Computed values

Compound; Space group; System; Functional; Result
WTaSe2Te2; P-6m2; -; GGA-PBE; computed band-gap energy 0.00 eV
chalcopyrite ZnSiAs2; I-42d; -3% biaxial strain in the (001) plane, other dimensions held; PET-OMat-S (machine-learned potential); "E(ε) − E(0) 20.49 meV/atom; mean in-plane stress σ∥ (positive = tensile) -5.282 GPa"
NbRuO4; Cmmm; +1% biaxial strain in the (010) plane, other dimensions held; GGA-PBE; density of states within about 0.2 eV of the Fermi energy 0.677 states/eV per atom
InVP2Cl2; Pm; -; rev-vdW-DF2; V/N 21.0 A^3/atom
monoclinic TaBiBa2O6; -; -; MACE-MPA-0 (machine-learned potential); V/N 16.3 A^3/atom
h-BN; P63/mmc; +3% uniaxial strain along [0001], other dimensions held; optB88-vdW; "E(ε) − E(0) 1.163 meV/atom; σ_uniaxial (tensile > 0) 1.228 GPa"
AlGaN2; Cm; +1% axial strain in the [010] direction; GLLB-SC; electron effective mass 0.27 mₑ
ZnPbNCl; P3m1; biaxial ε∥ = -3%, (0001) plane; DFT-LDA; computed band-gap energy 1.38 eV